a-SiO2 slab with a surface OH concentration of 4.1 per nm², reaction O-H* + O-Sn(OH)3* → (O)2Sn(OH)2* + H2O (condensation; following O-H* + SnCl4 → O-SnCl3* + HCl and then O-SnCl3* + H2O → O-SnCl2(OH)* + HCl and then O-SnCl2(OH)* + H2O → O-SnCl(OH)2* + HCl and then O-SnCl(OH)2* + H2O → O-Sn(OH)3* + HCl; the grafted Sn is bonded to one O and one OH of the surface), periodic cell with a 1.45 nm² cross section by r²SCAN+rVV10 (remark: one patch of a glass that a learned potential made) -> ZPE correction to the forward activation energy -0.07 eV, zero-point correction to the reaction energy to the separated products -0.11 eV
β-phase Si3N4(0001) at coverages of 6.0 NH2 nm⁻² and 6.0 NH nm⁻², reaction Al-N-H* + Si2Cl6 → Al-N-Si(SiCl3)Cl2* + HCl (next cycle's ligand exchange; following N-H* + AlMe3 → N-AlMe2* + CH4 and then N-AlMe2* + NH3 → N-AlMe(NH2)* + CH4 and then N-AlMe(NH2)* + NH3 → N-Al(NH2)2* + CH4; the grafted Al is bonded to one N and two NH2 of the surface; SiCl3 = trichlorosilyl), periodic cell with a 1.50 nm² cross section by r²SCAN+rVV10 -> ΔZPE‡ relative to the adsorbed pre-reaction complex -0.04 eV, zero-point vibrational energy (ZPVE) correction to the transition state energy with respect to the isolated reactants 0.02 eV, zero-point energy correction to the adsorption energy before reaction 0.06 eV, ΔE_ZPE of reaction, separated products minus separated reactants -0.12 eV
H-terminated Si(100)-(2×1) (one H per dimer atom), etch step (*Si)2(*SiH)SiI + HI(g) → (*Si)(*SiH)SiI2 + *SiH (HI breaking the Si-Si back bond), periodic slab with a lateral area of 1.18 nm² by r²SCAN+rVV10 -> vibrational zero-point correction to ΔE‡ with respect to the pre-reaction adsorption complex -0.03 eV, zero-point correction to the barrier measured from the separated reactants -0.02 eV, ZPE correction to the reactant adsorption energy 0.02 eV, vibrational zero-point correction to the product energy with respect to the infinitely separated reactants 0.04 eV
clean Ge(111) 2×2 surface with Ge adatoms, reaction PCl3(g) → PCl2* + Cl* (dissociative adsorption; PCl2 goes to the Ge adatom and Cl to the Ge rest atom) at an adatom and the nearest rest atom (bare Ge and bare Ge), 1.66 nm² slab cell by r²SCAN+rVV10 -> ΔE_ZPE of the intrinsic activation barrier (adsorbed state → TS) 0.00 eV, difference in zero-point energy between the transition state and the separated reactants 0.01 eV, zero-point energy correction to the adsorption energy before reaction 0.01 eV, ΔE_ZPE of the product state, referenced to the separated reactants 0.03 eV
clean Si0.5Ge0.5(001)-(2×1) surface, pseudomorphically strained to Si (−2.0% strain), reaction PH3(g) → PH2* + H* (dissociative adsorption; PH2 goes to the Si atom and H to the Ge atom) at the two atoms of one dimer (bare Si and bare Ge), 2.36 nm² slab cell by r²SCAN+rVV10 (remark: one random arrangement of the alloy) -> ΔE_ZPE of the intrinsic activation barrier (adsorbed state → TS) -0.11 eV, difference in zero-point energy between the transition state and the separated reactants -0.01 eV, zero-point energy correction to the adsorption energy before reaction 0.10 eV, ΔE_ZPE of the product state, referenced to the separated reactants 0.05 eV
adsorbate-free (10-10) surface of wurtzite-type ZnO, reaction TiCl3* → TiCl2* + Cl* (further dissociation; following TiCl4 → TiCl3* + Cl*; the grafted Ti is bonded to two O of the surface), 1.34 nm² slab cell by r²SCAN+rVV10 -> zero-point energy difference between transition state and initial state 0.00 eV, zero-point energy correction to the reaction energy 0.02 eV
GaN(0001) at θ(F) = 0.75 ML with respect to top-layer Ga, ligand transfer F* + AlCl(CH3)2 → CH3* + AlFCl(CH3), which hands CH3 to a top Ga atom (originally bonded to 3 N and 3 F), lateral cell area of 1.40 nm² by r²SCAN+rVV10 (remark: other bonds change too; the polar slab has an unscreened field) -> change in zero-point energy from the adsorbed state to the transition state 0.00 eV, zero-point correction to the adsorption energy before reaction 0.09 eV, ZPE(separated products) − ZPE(separated reactants) 0.02 eV
β-ZrF4(100) slab, ligand transfer F* + HBr → Br* + HF, which hands Br to a top Zr atom (originally bonded to 6 F), lateral cell area of 1.54 nm² by r²SCAN+rVV10 -> change in zero-point energy from the adsorbed state to the transition state -0.05 eV, ΔZPE‡ (separated reactants → TS) 0.01 eV, zero-point correction to the adsorption energy before reaction 0.06 eV, ZPE(separated products) − ZPE(separated reactants) 0.06 eV